{"compound": "Hf2PtS6", "space_group": "#164", "method": "HSE06+D3(BJ)", "mean atomic volume [A^3/atom]": 20}